1. amorphous Ga-Zn mixed oxide with a molar Ga-to-Zn ratio of 5:1, O atom (bonded to 3 Ga; 2.78 Å from the defect) at an O vacancy holding one H (charge +1; as H on metal; the missing O was bonded to 3 Ga; nearest metals Ga at 1.7 Å, Ga at 1.8 Å, Ga at 2.6 Å, Ga at 3.3 Å and Ga at 3.4 Å): r2SCAN (remark: such values missed their lab check; a learned potential made the glass; includes a lasting rearrangement of the glass) ¹⁷O NMR quadrupolar coupling parameter C_Q 6.00 MHz, η (EFG) 0.42
2. the reaction CH3OH* → CH2OH* + H* on Ir(111) precovered with 7.8 Cl per nm², 1.03 nm² cell: r2SCAN+rVV10//rev-vdW-DF2 (remark: the same calculation in rev-vdW-DF2 missed its lab check on clean surfaces' barriers; the layer rearranges into a higher form than its reference, and a lower one may exist; the barrier may be too high, as the path starts above the reactants' lowest state; the search may have missed a lower arrangement of the layer) activation energy from the adsorbed reactant 1.16 eV, reverse activation barrier from the separately adsorbed products 0.58 eV
3. gas-phase silyl group transfer between RhCl3 and Si2Cl6 producing Rh(SiCl3)Cl2 and SiCl4: ωB97X-D3(BJ) reacting Si–Si bond distance in reactant 2 2.31 Å, MBO(Si–Si) for the reacting bond in the second reactant 0.90, Hirshfeld charge of the reacting Si atom in the second reactant 0.24 e
4. diamond(100)-(2×1) whose dimer atoms each carry one H, with 1.0 HCl adsorbed per nm², reaction HCl(g) → HCl(surface, split or whole), 1.01 nm² supercell: rev-vdW-DF2//r2SCAN+rVV10 (remark: r2SCAN+rVV10 missed its lab check on metals; a rebuilt layer, which a real surface needn't reach) cumulative average reaction energy up to this coverage, starting from zero 1.02 eV